DFT results

Calculations on Na on Al's site in wurtzite AlN [P63mc] (charge -1, spin 1/2, about Cs symmetry, nucleus: N with 4 Al at 1.88 to 1.90 Å, 2.83 Å from the atom with the most spin, mean of 2 alike) with PBEsol on HSE06 geometries yield a ¹⁴N Fermi contact hyperfine constant of 2.14 MHz, a ¹⁴N anisotropic hyperfine constant b (A∥ = a + 2b) of 2.92 MHz, a ¹⁴N nuclear quadrupole coupling constant of -0.08 MHz and a spin-up minus spin-down electron count in the atom's Voronoi cell of 0.053 electrons.
Calculations on Hg on Si's site in β-Si3N4 [P63/m] (charge -1, spin 1/2, about Cs symmetry, nucleus: N with 2 Si at 1.65 to 1.66 Å and 1 Hg at 2.07 Å, 3.39 Å from the atom with the most spin, mean of 2 alike) with r2SCAN on HSE06 geometries (remark: in a test radical the isotropic part was over 25% off the all-electron value) yield a ¹⁴N Fermi contact hyperfine constant of 3.83 MHz and a ¹⁴N anisotropic hyperfine constant b (A∥ = a + 2b) of 3.74 MHz.
With PBEsol on HSE06 geometries, we obtain for the vacancy–N complex (VB–NB) in hexagonal boron nitride (at the measured lattice, charge 0, spin 1/2, about Cs symmetry, nucleus: N with 3 B at 1.44 to 1.49 Å, 2.46 Å from the atom with the most spin) a ¹⁴N Fermi contact hyperfine constant of 8.93 MHz, a ¹⁴N anisotropic hyperfine constant b (A∥ = a + 2b) of 1.49 MHz and a spin-up minus spin-down electron count in the atom's Voronoi cell of 0.024 electrons.
With HSE06 hybrid DFT, we obtain for the P–B complex (PN–BGa) in wurtzite gallium mononitride [P6₃mc, hexagonal] (charge +1, spin 1/2, about Cs symmetry, nucleus: N with 1 B at 1.58 Å and 3 Ga at 2.00 to 2.09 Å, 2.87 Å from the atom with the most spin) (remark: this charge is never the stable one) a ¹⁴N Fermi contact hyperfine constant of 9.80 MHz, a ¹⁴N anisotropic hyperfine constant b (A∥ = a + 2b) of 5.18 MHz, a ¹⁴N nuclear quadrupole coupling constant of -1.07 MHz, an asymmetry of the EFG tensor of 0.49, a spin-up minus spin-down electron count in the atom's Voronoi cell of 0.098 electrons and a site-projected net spin of s character (PAW sphere) of 0.005 electrons.
With PBEsol on HSE06 geometries, we obtain for the N–Mg complex (NO–MgZr) in baddeleyite (zirconium(IV) oxide) (charge 0, spin 1/2, on the O site with 3 Zr at a mean 2.09 Å, about C1 symmetry, nucleus: N with 1 O at 1.37 Å, 2 Zr at 2.24 to 2.26 Å and 1 Mg at 2.39 Å, part of the defect and with the most spin) a ¹⁴N Fermi contact hyperfine constant of 18.5 MHz, a ¹⁴N anisotropic hyperfine constant b (A∥ = a + 2b) of 31.7 MHz, a ¹⁴N nuclear quadrupole coupling constant of -6.01 MHz and a spin-up minus spin-down electron count in the atom's Voronoi cell of 0.629 electrons.
Calculations on B on Si's site next to N on O's site in Si2N2O [Cmc21] (charge 0, spin 1, about C1 symmetry, nucleus: N with 1 B at 1.56 Å and 2 Si at 1.73 Å, 2.45 Å from the atom with the most spin) with DD-PBE0 on HSE06 geometries yield a ¹⁴N Fermi contact hyperfine constant of 8.53 MHz, a ¹⁴N anisotropic hyperfine constant b (A∥ = a + 2b) of 3.02 MHz, a ¹⁴N nuclear quadrupole coupling constant of -2.11 MHz and a spin-up minus spin-down electron count in the atom's Voronoi cell of 0.106 electrons.
Calculations on the N–N complex (NO–NO) in C-type yttrium sesquioxide (charge +3, spin 1/2, about C1 symmetry, nucleus: N with 1 N at 1.18 Å and 3 Y at 2.42 to 2.95 Å, part of the defect and with the most spin) with PBEsol on HSE06 geometries yield a ¹⁴N Fermi contact hyperfine constant of 3.70 MHz, a ¹⁴N anisotropic hyperfine constant b (A∥ = a + 2b) of 21.3 MHz, a ¹⁴N nuclear quadrupole coupling constant of 4.76 MHz and a spin-up minus spin-down electron count in the atom's Voronoi cell of 0.410 electrons.
With HSE06 hybrid DFT, we obtain for the H–N complex (Hᵢ–N_P) in zinc-blende gallium monophosphide [F4̄3m, cubic] (charge 0, spin 1/2, about C3v symmetry, nucleus: N with 1 H at 1.04 Å and 3 Ga at 2.03 Å, part of the defect, 3.16 Å from the atom with the most spin) a ¹⁴N Fermi contact hyperfine constant of 56.9 MHz, a ¹⁴N anisotropic hyperfine constant b (A∥ = a + 2b) of 4.30 MHz, a ¹⁴N nuclear quadrupole coupling constant of -0.04 MHz, a spin-up minus spin-down electron count in the atom's Voronoi cell of 0.080 electrons, a site-projected net spin of s character (PAW sphere) of 0.018 electrons and a spin-up minus spin-down p occupation in the atom's PAW sphere of 0.054 electrons.